Calculated properties

HSE06 predicts that orthorhombic Ba2C3 (space group Pnnm) has a calculated min. direct gap of 1.641 eV.
LMBJ predicts that monoclinic CdMg3S2Te2 (space group Pm) has a calculated min. direct gap of 2.156 eV.
HISS gives rhombohedral Pb2SeBr2 (space group R-3m) a calculated min. direct gap of 2.192 eV.
TASK predicts that rutile-type calcium chloride has a calculated min. direct gap of 7.283 eV. Experiment gives CaCl2 (Pnnm) a band gap of 10.5 eV (single crystal, XPS and quantum yield).
HSE06 predicts that rhombohedral In3Ga4Sb7 (space group R3m) has a calculated min. direct gap of 0.178 eV.
DD-RSH-CAM gives orthorhombic InGa4P3As2 (space group Imm2) a calculated min. direct gap of 1.790 eV.
r2SCAN0 predicts that ScNiAs (space group F-43m) (-1.5% biaxial strain in the (001) plane) has a calculated min. direct gap of 2.209 eV.
DD-r2SCANH+SOC gives orthorhombic BaBi2S4 (space group Cmcm) a calculated min. direct gap of 0.917 eV.
PBEsol+U predicts that rhombohedral strontium hexafluoroplumbate (space group R-3m) has a calculated min. direct gap of 2.762 eV.
evGW@r2SCAN predicts that tetragonal NaAgCdGeSe4 (space group I-4) (ε_[100] = +1%, uniaxial) has a calculated min. direct gap of 2.199 eV.
mBJ predicts that rhombohedral PbSnS2 (space group R-3m) has a calculated min. direct gap of 0.516 eV.
HSE06 gives tetragonal NaBaSb (space group P4/nmm) (in the unit cell of NaBaAs) a calculated min. direct gap of 0.767 eV.
r²SCAN gives macedonite (lead titanate) (biaxially strained by +2% in the (110) plane, cell otherwise fixed) a calculated min. direct gap of 3.177 eV.
r²SCAN predicts that rhombohedral Al5P2As2Sb (space group R3m) (at 1.5 GPa) has a calculated min. direct gap of 1.287 eV.
HSE06 gives tetragonal In2Al5As7 (space group I-4m2) a calculated min. direct gap of 1.891 eV.
HSE12 gives monoclinic MgZnCd5Te7 (space group Cm) (at 3 GPa) a calculated min. direct gap of 2.313 eV.
HISS predicts that rhombohedral Hg3ZnS4 (space group R3m) has a calculated min. direct gap of 1.249 eV and a hole effective mass m_h* harmonically averaged over directions of 0.279 m_e.
HSE06 predicts that trigonal BaAl2Ge2O8 (space group P-3) has a calculated min. direct gap of 6.046 eV.
r²SCAN gives KNbO3 (space group P4mm) (-1% uniaxial strain along [001]) a calculated min. direct gap of 2.874 eV.
HSE06 predicts that orthorhombic Lu4Se3S3 (space group Pmc2_1) has a calculated min. direct gap of 1.568 eV.
PBEsol predicts that tetragonal Cs2GaCl5 (space group I4mm) (in the unit cell of Cs2InCl5) has a calculated min. direct gap of 3.538 eV.
DSH predicts that rhombohedral In2ScAl2N5 (space group R3m) (in the unit cell of In2GaAl2N5) has a calculated min. direct gap of 2.742 eV.
PBEsol gives NaSbSe2 (space group R3m) a calculated min. direct gap of 0.879 eV. As measured, NaSbSe2 (Fm-3m) has a band gap of 1.3 eV (298 K, approximate).
r²SCAN predicts that monoclinic CuAl2Se3Br (space group Cm) (in the unit cell of CuAl2Se3I) has a calculated min. direct gap of 1.542 eV.